Simulation summary

Formula	Symmetry	Theory	Density of states within about 0.4 eV of the Fermi level [states/eV per atom]
BaReO3	P63/mmc, No. 194	rSCAN	0.460